Simulation summary

- clean Si(001)-2×1, band of the Ge-H stretch of GeH bonded to three Si (one mode per cell) at the reacting site after the step SiH4(g) → SiH3* + H* (at neighbouring atoms of two dimers in one row (bare Ge and bare Ge)), 2.4 nm² cell: GGA-PBEsol (remark: not checked against measurements; the product may have lower forms; rough, from few k-points) infrared intensity (per cell, summed over both in-plane directions) 57 km/mol